First-principles data

DFT (PBEsol) run on Ru impurity at the Σ17 (410)/[001] symmetric tilt boundary of fcc Cu, substituting for Cu, 3.79 solute atoms per nm² (remark: the functionals differ on the solute's moment) finished: Ru solute magnetic moment = 0.00 μB